Calculated properties

r2SCAN predicts that TiV2Tc2Ru in Cmmm has a volume of 13.9 Å³/atom.

r²SCAN+rVV10 predicts that a Li9RhPt6Al20(100) slab in C2/m has a work function of 3.57 eV.

r2SCAN gives CsSrRu4Ge2As2 in P4/mmm a formation energy of -0.53 eV/atom.

r²SCAN+rVV10 gives BaGa2Se4 in I422 a magnetic moment of 0.00 μB/atom.

r2SCAN predicts that ScZrHg2B3 in P-3m1 has a theoretical band gap of 0.00 eV.

r²SCAN, against HSE06's band edges predicts that H_i in NiPd3S4 in P42/m has a formation energy of interstitial H⁺ at the valence-band top of 0.04 eV.

r2SCAN gives the (0001) surface of Ni2Ge in P63/mmc (remark: on (0001), with the saddle 0.64 eV below the gas) a barrier to splitting gaseous H2S in r2SCAN of 0.00 eV.

r²SCAN+rVV10 gives Cs2SnWN4 in I-4 a magnetic moment of 0.00 μB/atom.

HSE06 predicts that Ba5(BO3)3Br in P63 has a theoretical least direct gap of 4.66 eV.

r²SCAN+U predicts that CoTi4(PO4)6 in R-3 has a density of 3.11 g/cm³ and an energy above competing phases of -2 meV/atom.

HSE06+D3 predicts that B2AsP in I-42d has a theoretical band gap of 1.83 eV.

r²SCAN+rVV10 gives a Co2GeSe(011) slab in Pmc21 a surface energy of 1.23 J/m2.

r²SCAN+rVV10 predicts that ZnCrO4 in Cmcm has a density of 4.28 g/cm³, an energy above competing phases of -59 meV/atom and a cohesive energy of 4.59 eV/atom.

r2SCAN gives Al2Hf2O7 in Fd-3m an electronic permittivity by r2SCAN of 4.26.

r²SCAN+rVV10 predicts that ZnBe3Se4 in Pmn21 has a density of 4.63 g/cm³, an energy above competing phases of 16 meV/atom and a cohesive energy of 3.92 eV/atom.

r2SCAN predicts that MgSiN2 in R-3m has a formation energy of -1.08 eV/atom.

DD-RSH-CAM predicts that Cs8Pb7SnO12 in P21/m has a theoretical band gap by DD-RSH-CAM of 4.23 eV.

r2SCAN gives a HoAl3(0001) slab in P63/mmc a work function of 4.11 eV.

r2SCAN gives La2ScZr4S10 in C2/m a density of 4.66 g/cm³, an energy above competing phases of 22 meV/atom, a cohesive energy of 5.88 eV/atom and a states at Fermi level of 0.21 per eV per atom.

r²SCAN+rVV10 predicts that Ca2MgCo2Si2 in I4/mmm has a shear modulus of 51 GPa and a Young's modulus of 121 GPa.

r²SCAN+U gives Pb2ZnNiO6 in R3 a shear modulus of 56 GPa and a Young's modulus of 150 GPa.

HSE06 predicts that ZnGa2GeN4 in I-42m has a volume of 11.3 Å³/atom.

r2SCAN gives CsPt4SiTe2 in P4/mmm a volume of 23.5 Å³/atom.

r2SCAN gives Mn5Si3B in Cmc21 a magnetic moment of 1.46 μB/atom.

GW (G0W0@r²SCAN) gives TlHfO(AsO4) in Pna21 (start: r²SCAN) a theoretical band gap of 6.09 eV.

r²SCAN+rVV10 predicts that Tc5Ge2As5 in P-4n2 has a density of 8.72 g/cm³, an energy above competing phases of 46 meV/atom, a cohesive energy of 4.99 eV/atom and a states at Fermi level of 0.37 per eV per atom.

r2SCAN gives a V2W(110) slab in I4/mmm a surface energy of 2.93 J/m2.

r2SCAN predicts that Mg4SnTaN6 in C2 has a bulk modulus of 177 GPa.

r²SCAN+rVV10, against HSE06's band edges predicts that Na_Cd in ordered Cd0.6Zn0.4Te0.2Se0.8 in Imm2 has a defect's deepest level, from the nearer band edge of 0.50 eV, a defect's acceptor level, above the valence-band top of 0.50 eV, a defect's classical barrier to capture of 0.16 eV and a peak energy of the acceptor's emission of 0.45 eV.

r²SCAN, initial state alone gives Sr10Sb2Te7 in I-4m2 (element: Sb) a mean initial-state estimate of the Sb 3d5/2 binding energy of 526.10 eV and a range of the initial-state estimates of Sb 3d5/2 over the sites of 0.00 eV.

r²SCAN+rVV10 gives CaY14HfON15 in Imm2 a formation energy of -2.11 eV/atom.

optB86b-vdW gives PbBi2O4 in R-3m a formation energy of -1.18 eV/atom.